Computed values

Ru2Si(010) surface in Pnma, no. 62 (8.0-Å-thick slab) was studied in DFT-HSE06, where its density of states within about 0.2 eV of the Fermi energy equals 0.338 states/eV per atom.

Vac_Cl× in a sheet of CuC4N2H4Cl2 (26-atom host supercell) was studied in PBEsol+SOC (remark: doubtful), where its EA equals 3.98 eV.